Simulation summary

lanthanum zinc germanide (La6ZnGe2) (Immm, no. 71) / r2SCAN meta-GGA / mean Bader effective charge Q_B of La 0.82 e / mean Bader effective charge Q_B of Zn -1.65 e / mean Bader effective charge Q_B of Ge -1.64 e
iridium boride (IrB3) (P-6m2, no. 187) / r2SCAN meta-GGA / mean Bader effective charge Q_B of Ir -0.13 e / mean Bader effective charge Q_B of B 0.04 e
Ca3C3S (P1, no. 1) / r2SCAN meta-GGA / mean Bader effective charge Q_B of Ca 1.47 e / mean Bader effective charge Q_B of C -0.96 e / mean Bader effective charge Q_B of S -1.52 e
Eu2Ge2Se5 (P2_1/c, no. 14) / r²SCAN+rVV10 / mean Bader effective charge Q_B of Eu 1.50 e / mean Bader effective charge Q_B of Ge 0.77 e / mean Bader effective charge Q_B of Se -0.91 e
magnesium cobalt boride (MgCoB4) (Pbam, no. 55) / r2SCAN meta-GGA / mean Bader effective charge Q_B of Mg 1.72 e / mean Bader effective charge Q_B of Co 0.28 e / mean Bader effective charge Q_B of B -0.50 e
MgCu2Zn3 (P63/mmc) / r2SCAN meta-GGA / mean Bader effective charge Q_B of Mg 1.60 e / mean Bader effective charge Q_B of Cu -0.57 e / mean Bader effective charge Q_B of Zn -0.15 e
lead nickel indium oxide (PbNiIn2O6) (R3, no. 146) / r²SCAN+U / mean Bader effective charge Q_B of Pb 2.07 e / mean Bader effective charge Q_B of Ni 1.36 e / mean Bader effective charge Q_B of In 1.96 e / mean Bader effective charge Q_B of O -1.22 e
C9H5Cl3N2O (P2_1/c, no. 14) / r²SCAN+rVV10 / mean Bader effective charge Q_B of C 0.30 e / mean Bader effective charge Q_B of H 0.12 e / mean Bader effective charge Q_B of O -0.78 e / mean Bader effective charge Q_B of N -0.90 e / mean Bader effective charge Q_B of Cl -0.23 e
K2H7P3O9 (P-1, no. 2) / r2SCAN meta-GGA / mean Bader effective charge Q_B of K 0.90 e / mean Bader effective charge Q_B of H 0.13 e / mean Bader effective charge Q_B of P 3.66 e / mean Bader effective charge Q_B of O -1.52 e
strontium cobalt titanium oxide (Sr3CoTi2O9) (P-3m1, no. 164) / r²SCAN+U / mean Bader effective charge Q_B of Sr 1.63 e / mean Bader effective charge Q_B of Co 1.73 e / mean Bader effective charge Q_B of Ti 2.35 e / mean Bader effective charge Q_B of O -1.26 e
strontium platinum arsenide (SrPtAs2) (Cmcm, no. 63) / r2SCAN meta-GGA / mean Bader effective charge Q_B of Sr 1.45 e / mean Bader effective charge Q_B of Pt -0.73 e / mean Bader effective charge Q_B of As -0.36 e
KPdF3 (Pm-3m) / r2SCAN meta-GGA / mean Bader effective charge Q_B of K 0.91 e / mean Bader effective charge Q_B of Pd 1.28 e / mean Bader effective charge Q_B of F -0.73 e
VCu intermetallic (P2_1/m, no. 11) / r2SCAN meta-GGA / mean Bader effective charge Q_B of V 0.71 e / mean Bader effective charge Q_B of Cu -0.71 e
CuNd2Ge2O8 (Cm, no. 8) / r²SCAN+U / mean Bader effective charge Q_B of Nd 2.28 e / mean Bader effective charge Q_B of Cu 1.16 e / mean Bader effective charge Q_B of Ge 2.45 e / mean Bader effective charge Q_B of O -1.33 e
manganese ruthenium phosphide (MnRuP) (P-62m, no. 189) / r2SCAN meta-GGA / mean Bader effective charge Q_B of Mn 0.97 e / mean Bader effective charge Q_B of Ru -0.24 e / mean Bader effective charge Q_B of P -0.73 e
YMg4Pd15 intermetallic (P4/mmm, no. 123) / r2SCAN meta-GGA / mean Bader effective charge Q_B of Y 1.73 e / mean Bader effective charge Q_B of Mg 1.62 e / mean Bader effective charge Q_B of Pd -0.55 e